[r2SCAN+rVV10] Co (0001), bare, reaction MoO2Cl2 → MoOCl2* + O*, A = 0.84 nm² per cell (remark: this method missed its lab check on barriers): energy barrier with respect to the adsorbed state = 0.75 eV, transition-state energy relative to the separated reactants = -2.00 eV
[r2SCAN+rVV10] pristine TiN(100), reaction WF6 → WF6* (between the inhibitors) at a full inhibitor layer of acetylacetone (enol) (bound by Hacac → C5H7O2* + ½ H2; 3.4 per nm²), less one molecule per cell,, A = 1.78 nm² per cell (remark: not checked against measurements; its electronic state is in doubt; the adsorbed precursor is ionized, so this holds only at about one per cell; the top may be a constrained point on the way into the layer): energy barrier with respect to the adsorbed state = 0.24 eV
[r2SCAN+rVV10] otherwise H-covered Si0.25Ge0.75(001)-2×1, strained to the lattice of Si (−3.0%), reaction SiHCl3(g) → SiHCl2* + Cl* (dissociative adsorption) at the two atoms of one dimer (bare Si and bare Si), 2.36 nm² cell (remark: this method missed its lab check on barriers; a barrierless path may exist; one random arrangement of the alloy): activation energy with respect to the adsorbed reactant = 0.23 eV, transition-state energy relative to the separated reactants = -0.17 eV, reverse reaction barrier = 2.25 eV, overall energy barrier (largest rise from any state to a later one) = 0.23 eV
[rev-vdW-DF2//r2SCAN+rVV10] otherwise H-covered Si(001)-2×1 with rebonded SB steps, reaction Br* + H* → HBr(g) (recombinative desorption) at two neighbouring rebonded atoms at a step's foot (Si-Br and Si-H), 4.73 nm² cell (remark: r2SCAN+rVV10 missed its lab check on barriers; no saddle was found): activation energy = 3.18 eV
[ωB97M-V//r2SCAN+rVV10] OH-terminated amorphous TiO₂ (4.1 OH nm⁻²), reaction C2H5O* + H2 → EtOH + H* at a full inhibitor layer of ethanol (bound by EtOH + OH* → C2H5O* + H2O; 4.1 per nm²), A = 1.46 nm² per cell (remark: r2SCAN+rVV10 missed its lab check on layers' densities and losses; one patch of a glass that a learned potential made): energy barrier with respect to the adsorbed state = 1.48 eV, transition-state energy relative to the separated reactants = 1.37 eV, reaction energy before product desorption, relative to the separated reactants = 0.91 eV, overall reaction energy, separated reactants to separated products = 1.41 eV, desorption energy of the gaseous by-product = 0.50 eV
[HSE06-D3(BJ)//r2SCAN+rVV10] a-Si₃N₄ with 4.3 NH₂/nm² and 4.3 NH/nm², reaction triazole → C2H2N3* + H* (by N-H scission, opening one of the surface's Si-N bonds; triazole = 1,2,4-triazole), A = 1.16 nm² per cell (remark: r2SCAN+rVV10 missed its lab check on barriers; a lower path may exist; an unconfirmed saddle; its edge-sharing tetrahedra may be unusually reactive; one patch of a glass that a learned potential made; the slab has a lower form): energy barrier with respect to the adsorbed state = 0.89 eV, transition-state energy relative to the separated reactants = -0.23 eV
[ωB97M-V//r2SCAN+rVV10] H-covered Si(001)-2×1, with its top two layers of Ge, reaction H* + H* → H2(g) (recombinative desorption; both atoms leave one Ge atom) with both atoms from the first of two neighbouring top atoms that aren't dimerised (GeH-H and GeH-H), 2.36 nm² cell (remark: r2SCAN+rVV10 missed its lab check on barriers): activation energy = 1.82 eV, activation energy of the reverse reaction starting from the adsorbed products = 0.62 eV
[HSE06-D3(BJ)//r2SCAN+rVV10] amorphous HfO2 with 6.7 OH per nm², reaction C6H11O* + H2O → C6H12O + OH* at a full inhibitor layer of 3-hexyne (bound by hexyne + H* → C6H11*; 2.5 per nm²), 1.19 nm² cell (remark: r2SCAN+rVV10 missed its lab check on layers' densities and losses; one patch of a glass that a learned potential made): energy barrier with respect to the adsorbed state = 0.91 eV, transition-state energy relative to the separated reactants = 0.02 eV, reaction energy before product desorption, relative to the separated reactants = -0.04 eV, overall reaction energy, separated reactants to separated products = 0.60 eV, desorption energy of the gaseous by-product = 0.65 eV
[rev-vdW-DF2//r2SCAN+rVV10] native oxide of molybdenum, modeled as amorphous MoO₃ with 4.1 OH per nm², reaction O-H* + Hf(MeCp)2Me(OMe) → O-Hf(MeCp)2Me* + MeOH (Hf(MeCp)2Me(OMe) = methoxo(methyl)bis(methylcyclopentadienyl)hafnium), A = 1.46 nm² per cell (remark: r2SCAN+rVV10 missed its lab check on barriers; a lower, reacted state exists; an electron probably moves on adsorption; from a constrained structure, not a true saddle; one patch of a glass that a learned potential made): energy barrier with respect to the adsorbed state = 0.13 eV
[HSE06-D3(BJ)//r2SCAN+rVV10] monolayer MoS2, with one top S in 16 missing, etch step SF6(g) → F (on 3 Mo) + SF5 (near the surface, with no covalent bond to it), where the SF5 is held as an anion (SF6 breaking its S-F bond), simulation cell of 1.40 nm² (remark: not checked against measurements): reaction barrier measured from the adsorbed initial state = 1.35 eV, transition-state energy relative to the separated reactants = 1.00 eV, activation energy of the reverse reaction = 1.64 eV, overall energy barrier (largest rise from any state to a later one) = 1.35 eV
[HSE06-D3(BJ)//r2SCAN+rVV10] bilayer-stepped 4H-SiC(0001̄), otherwise H-saturated, reaction C2H2(g) → C2H2* (addition to dangling bonds; one C atom bonds to each site) at an atom of a step's edge and a top atom bonded to it (bare Si and bare C), A = 2.62 nm² per surface cell (remark: r2SCAN+rVV10 missed its lab check on barriers): activation energy with respect to the adsorbed reactant = 0.18 eV, transition-state energy relative to the separated reactants = -0.28 eV, reverse reaction barrier = 2.74 eV, overall energy barrier (largest rise from any state to a later one) = 0.18 eV
[optB88-vdW//r2SCAN+rVV10] Cu (111), bare, reaction Hacac → C5H7O2* + H* (by C-H scission; Hacac = acetylacetone (enol)), A = 0.88 nm² per cell (remark: r2SCAN+rVV10 missed its lab check on barriers): energy barrier with respect to the adsorbed state = 1.21 eV, transition-state energy relative to the separated reactants = 0.52 eV
[ωB97M-V//r2SCAN+rVV10] 5-coordinate surface site on α-AlF₃(011̄2), ligand transfer F* + Si(CH3)4 → CH3* + SiF(CH3)3, which hands CH3 to a top Al atom (originally bonded to 5 F), surface area of 1.92 nm² per cell (remark: r2SCAN+rVV10 missed its lab check on barriers): reaction barrier with respect to the adsorbed reactant = 1.20 eV, transition-state energy relative to the separated reactants = 0.31 eV, E_a,rev (from the adsorbed products) = 0.94 eV, overall barrier height with desorption, max(E_j − E_i) for state j after state i = 2.04 eV
[RPBE//r2SCAN+rVV10] clean (001) surface of C54-TiSi₂, reaction Mo(NMe2)4 → C8H23MoN4* + H* (by C-H scission; Mo(NMe2)4 = tetrakis(dimethylamido)molybdenum), A = 1.57 nm² per cell (remark: r2SCAN+rVV10 missed its lab check on barriers; other bonds change too; the slab has a lower form): energy barrier with respect to the adsorbed state = 0.78 eV, transition-state energy relative to the separated reactants = -0.14 eV
[r2SCAN+rVV10] AlN(0001) with every outermost Al atom capped, 75% by NH₂ and 25% by NH₃, reaction RuCpEt(CO)2 → Ru(C5H5)Et(CO)* + CO (RuCpEt(CO)2 = dicarbonyl(cyclopentadienyl)(ethyl)ruthenium), A = 1.00 nm² per cell (remark: this method missed its lab check on barriers; a lower path may exist; the polar slab has an unscreened field): energy barrier with respect to the adsorbed state = 2.24 eV, transition-state energy relative to the separated reactants = 1.59 eV
[r2SCAN+rVV10] hydroxylated (0001) surface of α-Al₂O₃ with a bridging OH density of 15.3 nm⁻², reaction O-H* + O-InMe2* → (O)2InMe* + CH4 (later ligand exchange; following O-H* + InMe3 → O-InMe2* + CH4; the grafted In is bonded to one O and one OH of the surface), A = 1.37 nm² per surface cell (remark: this method missed its lab check on barriers): activation energy = 0.90 eV, activation energy of the reverse reaction starting from the adsorbed products = 1.55 eV
[r2SCAN+rVV10] amorphous InGaZnO4 with 6.9 OH per nm², reaction O-H* + O-SiHCl2* → (O)2SiHCl* + HCl (later ligand exchange; following O-H* + SiHCl3 → O-SiHCl2* + HCl; the grafted Si is bonded to one O of the surface), 1.16 nm² cell (remark: this method missed its lab check on barriers; may be largely strain; one patch of a glass that a learned potential made; the saddle covers only part of the step): activation energy = 0.57 eV, activation energy of the reverse reaction starting from the adsorbed products = 0.82 eV
[rev-vdW-DF2//r2SCAN+rVV10] Mo (110), bare, reaction Hf(NEtMe)4 → Hf(NEtMe)3* + NEtMe* (Hf(NEtMe)4 = tetrakis(ethylmethylamido)hafnium), A = 1.12 nm² per cell (remark: r2SCAN+rVV10 missed its lab check on barriers; an unconfirmed saddle; crowded by its periodic images): energy barrier with respect to the adsorbed state = 0.58 eV, transition-state energy relative to the separated reactants = -2.60 eV
[optB88-vdW//r2SCAN+rVV10] dried amorphous SiO2, with strained, exposed Si and 1.4 free OH per nm², reaction PH2(tBu) → PH(tBu)* + H* (opening one of the surface's Si-O bonds; PH2(tBu) = (tert-butyl)phosphine), 1.45 nm² cell (remark: r2SCAN+rVV10 missed its lab check on barriers; one patch of a glass that a learned potential made; the slab has a lower form): energy barrier with respect to the adsorbed state = 1.38 eV, transition-state energy relative to the separated reactants = 0.02 eV
[optB88-vdW//r2SCAN+rVV10] hydroxylated monoclinic ZrO₂ (1̄11) surface with a bridging OH density of 4.5 nm⁻², reaction C2H3O2* + H2 → AcOH + H* at a full inhibitor layer of acetic acid (bound by AcOH + OH* → C2H3O2* + H2O; 4.5 per nm²), A = 1.33 nm² per cell (remark: r2SCAN+rVV10 missed its lab check on layers' densities and losses; an unconfirmed saddle): energy barrier with respect to the adsorbed state = 1.19 eV, transition-state energy relative to the separated reactants = 0.96 eV
[optB88-vdW//r2SCAN+rVV10] amorphous WO3 with 4.1 OH per nm² (a model of tungsten's native oxide), reaction Hf(OtBu)4 → Hf(OtBu)3* + OtBu* (Hf(OtBu)4 = tetrakis(tert-butoxo)hafnium), 1.46 nm² cell (remark: r2SCAN+rVV10 missed its lab check on barriers; a higher saddle may lie on the way; one patch of a glass that a learned potential made): energy barrier with respect to the adsorbed state = 0.11 eV, transition-state energy relative to the separated reactants = -1.65 eV
[RPBE//r2SCAN+rVV10] H-covered Ge(111) with one adatom bound to each topmost Ge, etch step (*Ge)SiHF2 + HF(g) → *GeH + SiHF3(g) (HF breaking the last Si-Ge back bond), simulation cell of 1.25 nm² (remark: r2SCAN+rVV10 missed its lab check on barriers): reaction barrier measured from the adsorbed initial state = 1.41 eV, transition-state energy relative to the separated reactants = 1.40 eV, reverse barrier height measured from the adsorbed product state = 2.58 eV
[PBE0-D3(BJ) on r2SCAN+rVV10 geometries] non-crystalline As₂Se₃, reaction As-Se + H2O → As-OH + H-Se of one molecule with one As-Se bond, one scissile bond of 2.52 Å selected for a low-lying transition state, with 3 Se around the target As and 2 As around the leaving Se, whose other bond is at 87° to it (remark: barely checked against measurements; a learned potential made the glass; probably about 0.2 eV too low, to judge by coupled cluster on molecules): activation energy relative to the molecule's lowest-energy state next to the bond = 0.71 eV
[RPBE//r2SCAN+rVV10] H-terminated GaN(0001) apart from the reaction site, reaction Al(CH3)3(g) + NH2* → NH(Al(CH3)2)* + CH4(g) (exchange with a surface group; the two bonds swap partners) at a surface Ga atom, 3/4 ML H, with an H-terminated Ga neighbour, 1.05 nm² supercell (remark: not checked against measurements; other bonds change too; the surface rearranged as it relaxed): E_a from the start of the path = 1.87 eV, transition-state energy relative to the separated reactants = 0.71 eV, activation energy of the reverse reaction starting from the adsorbed products = 1.59 eV
[PBE0-D3(BJ) on r2SCAN+rVV10 geometries] SiN:H (Si-rich, amorphous, H content 13 at.%, model Si₅₂N₅₆H₁₆), reaction Si-N + H2O → Si-OH + H-N of one molecule with one Si-N bond, 3 typical bonds, averaged (remark: barely checked against measurements; the glass is a bond-switching model; probably about 0.2 eV too low, to judge by coupled cluster on molecules; many such bonds gave no path; at some sites the attacked bond doesn't fully break; at some sites it includes the molecule's move from another atom, where it may react more easily): activation energy relative to the molecule's lowest-energy state next to the bond = 1.89 eV
[HSE06-D3(BJ)//r2SCAN+rVV10] hydroxylated bixbyite In₂O₃(111) surface with a bridging OH density of 3.4 nm⁻², reaction O-H* + O-GaMe2* → (O)2GaMe* + CH4 (later ligand exchange; following O-H* + GaMe3 → O-GaMe2* + CH4; the grafted Ga is bonded to one O and one OH of the surface), A = 1.78 nm² per surface cell (remark: r2SCAN+rVV10 missed its lab check on barriers; a lower path may exist; may be largely strain): activation energy = 1.62 eV, activation energy of the reverse reaction starting from the adsorbed products = 0.64 eV
[r2SCAN+rVV10] W(110), with half a layer of O in threefold hollows (2×1), etch step HF(g) → F (on 1 W) + H (on 1 O) (HF splitting its H-F bond, starting over W and O), 1.13 nm² cell (remark: not checked against measurements): reaction barrier with respect to the adsorbed reactant = 0.03 eV, transition-state energy relative to the separated reactants = -0.39 eV, E_a,rev = 0.37 eV, overall barrier (largest rise from any state to a later one) = 0.03 eV
[rev-vdW-DF2//r2SCAN+rVV10] Si₀.₇₅Ge₀.₂₅(001)-(2×1) with H background coverage around the reaction site, fully strained to Si (−1.0%), reaction SiHCl3(g) → SiHCl2* + Cl* (dissociative adsorption) at the two atoms of one dimer (bare Ge and bare Ge), A = 2.36 nm² per surface cell (remark: r2SCAN+rVV10 missed its lab check on barriers; one random arrangement of the alloy): activation energy with respect to the adsorbed reactant = 0.46 eV, transition-state energy relative to the separated reactants = 0.07 eV, reverse reaction barrier = 1.51 eV, overall energy barrier (largest rise from any state to a later one) = 0.46 eV
[RPBE//r2SCAN+rVV10] clean GaN(101̄0) with one In atom substituted at the nearest same-type surface site not bonded to the reaction site, reaction NH3(g) → NH2* + H* (dissociative adsorption; NH2 goes to the Ga atom and H to the N atom) at two bonded surface atoms (bare Ga and bare N), A = 1.32 nm² per surface cell (remark: r2SCAN+rVV10 missed its lab check on barriers; the adsorbed state is at another site): activation energy with respect to the adsorbed reactant = 0.88 eV
[ωB97M-V//r2SCAN+rVV10] (011̄2) InF₃ surface, ligand transfer F* + BCl3 → Cl* + BFCl2, which hands Cl to a top In atom (originally bonded to 6 F; already with 1 Cl in place of as many F), surface area of 1.17 nm² per cell (remark: r2SCAN+rVV10 missed its lab check on barriers): reaction barrier with respect to the adsorbed reactant = 0.97 eV, transition-state energy relative to the separated reactants = -0.14 eV, E_a,rev (from the adsorbed products) = 1.93 eV, overall barrier height with desorption, max(E_j − E_i) for state j after state i = 1.45 eV
[r2SCAN+rVV10] GaAs(110), with one OH on each top Ga and one H on each top As, etch step *Ga + *OH + HF(g) → *Ga-F + H2O(g) (HF turning OH into H2O), surface area of 1.35 nm² per cell (remark: not checked against measurements; the surface is metastable, as it has a lower form): reaction barrier with respect to the adsorbed reactant = 0.31 eV, transition-state energy relative to the separated reactants = -0.59 eV, E_a,rev (from the adsorbed products) = 0.41 eV, overall barrier height with desorption, max(E_j − E_i) for state j after state i = 0.60 eV
[optB88-vdW//r2SCAN+rVV10] Ru (0001), bare, reaction [C2F3O2]* + Hf(NMe2)4 → NMe2* + [C2F3O2]Hf(NMe2)3* (Hf(NMe2)4 = tetrakis(dimethylamido)hafnium) at a full inhibitor layer of CF3COOH (bound by CF3COOH → C2O2F3* + ½ H2; 6.3 per nm²), less one molecule per cell,, A = 1.57 nm² per cell (remark: not checked against measurements; from a constrained structure, not a true saddle; the adsorbed precursor is ionized, so this holds only at about one per cell): energy barrier with respect to the adsorbed state = 1.87 eV